Simulation summary

| Formula | Symmetry | Case | Functional | Remark | Result |
|---|---|---|---|---|---|
| WS2 | - | sheet | PBEsol | - | electron affinity 3.80 eV |
| ZrTa2C3 | Pmmn | N substituting for C (next to 2 Ta and 4 Zr), 8.33% N | PBE | - | density of states N(E) averaged over approximately E_F ± 0.4 eV 0.293 states/eV per atom |
| BiSnSbTe4 | R3m | 2D sheet, thickness of 2 layers | r2SCAN | doubtful | electron affinity 4.22 eV |
| HfSiC2 | R3m | (11-20) surface, 5.0 Å film | PBEsol | doubtful: it includes the strain energy of another functional's geometry | E_surf 1.98 J/m² |
| ScSi2NbO8 | I-4m2 | - | PBEsol | - | ΔE_f -3.01 eV/atom |
| Al2ZrSrGe2 | Imm2 | - | PET-OMAD-S (machine-learned potential) | - | arithmetic mean of the Voigt and Reuss shear moduli 29.88 GPa; aggregate Young's modulus Y (VRH) 79.29 GPa; ν_VRH 0.327; longitudinal sound velocity v_l (polycrystalline) 4.792 km/s; transverse sound velocity v_t of the polycrystalline aggregate 2.430 km/s; elastic-constant Debye temperature T_D 295.4 K |
| Sn2PtSSe5 | P3m1 | I substituting for S, 1 in 4 | r2SCAN | doubtful: it includes the strain energy of another functional's geometry | energy of substitution 0.54 eV |
| Li4RhH4 | I4/m | Ni substituting for Rh, 1 in 4 | PBEsol | - | unit-cell parameter a 6.178 Å; lattice parameter c 4.015 Å; mean dopant-site bond length (CN = 4) 1.641 Å; volume change per atom -1.607 % |
| W3MoSe12 | P4 | - | PBE+D3(BJ) | - | calculated E_g 0.29 eV |
| GaScN2(001) surface | Fd-3m | 10.9 Å thick layer | PBEsol | - | electron affinity 3.02 eV |
| titanium disulfide(110) surface | I-42d | 9.6 Å thick layer | PBEsol | doubtful: the cells may differ in a second way, such as a distortion that only some of them made, so their differences needn't come from the stated change | electron affinity 5.29 eV |
| Ni3Bi4 | C2/m | (001) surface, 5.4 Å film | r²SCAN+rVV10 | - | electron work function 4.03 eV |